DFT (r2SCAN) gives BAlIn2N3P (#38) a BAl3N3P–BIn3N3P mixing energy (Amm2 endmembers as reference) of 64.27 meV atom⁻¹.